DFT results

La2RhIrP2O2 in P-4m2, No. 115; r²SCAN; G-modulus 48.8 GPa; Young modulus 127 GPa; Poisson coefficient 0.30; mass density 7.95 g/cm3; hydrostatic bulk modulus 107 GPa; universal elastic anisotropy (A_U) 0.27
CsHf2(AsO4)3 in R-3c; r²SCAN; G-modulus 44.6 GPa; Young modulus 115 GPa; Poisson coefficient 0.30; mass density 5.15 g/cm3; hydrostatic bulk modulus 88.4 GPa; universal elastic anisotropy (A_U) 1.4
CuGaRhS4 in P4122, No. 91; r²SCAN; G-modulus 34.4 GPa; Young modulus 92.8 GPa; Poisson coefficient 0.35; mass density 4.98 g/cm3; hydrostatic bulk modulus 103 GPa; universal elastic anisotropy (A_U) 0.01
MgWPt6 in P4/mmm, No. 123; r²SCAN; G-modulus 104 GPa; Young modulus 274 GPa; Poisson coefficient 0.31; mass density 18.8 g/cm3; hydrostatic bulk modulus 241 GPa; universal elastic anisotropy (A_U) 0.40
Sc4C2AsS in P-6m2, No. 187; r²SCAN; G-modulus 83.9 GPa; Young modulus 206 GPa; Poisson coefficient 0.23; mass density 4.08 g/cm3; hydrostatic bulk modulus 126 GPa; universal elastic anisotropy (A_U) 0.06
Ir2ZrGa in I4/mmm, No. 139; r²SCAN; G-modulus 86.5 GPa; Young modulus 230 GPa; Poisson coefficient 0.33; mass density 14.3 g/cm3; hydrostatic bulk modulus 226 GPa; universal elastic anisotropy (A_U) 0.93
Ni2Pd3O8 in C2/m; r²SCAN+U; G-modulus 61.8 GPa; Young modulus 163 GPa; Poisson coefficient 0.32; mass density 6.59 g/cm3; hydrostatic bulk modulus 136 GPa; universal elastic anisotropy (A_U) 0.96
Hf3Zr3ZnBi2 in P-62m, No. 189; r²SCAN; G-modulus 62.0 GPa; Young modulus 157 GPa; Poisson coefficient 0.27; mass density 10.7 g/cm3; hydrostatic bulk modulus 111 GPa; universal elastic anisotropy (A_U) 0.14
TaNb6Rh in Amm2, No. 38; r²SCAN; G-modulus 70.5 GPa; Young modulus 189 GPa; Poisson coefficient 0.34; mass density 10 g/cm3; hydrostatic bulk modulus 196 GPa; universal elastic anisotropy (A_U) 0.09
Y3Rh2Sn in P4/mmm; r²SCAN; G-modulus 31.2 GPa; Young modulus 83.9 GPa; Poisson coefficient 0.34; mass density 7.38 g/cm3; hydrostatic bulk modulus 89.7 GPa; universal elastic anisotropy (A_U) 0.09
Sr4NiGa3 in Pmm2, No. 25; r²SCAN; G-modulus 15.6 GPa; Young modulus 40.3 GPa; Poisson coefficient 0.29; mass density 4.29 g/cm3; hydrostatic bulk modulus 30.5 GPa; universal elastic anisotropy (A_U) 1.5
Sr2NiRhO6 in I4/m; r²SCAN+U; G-modulus 51.6 GPa; Young modulus 139 GPa; Poisson coefficient 0.34; mass density 5.99 g/cm3; hydrostatic bulk modulus 148 GPa; universal elastic anisotropy (A_U) 0.36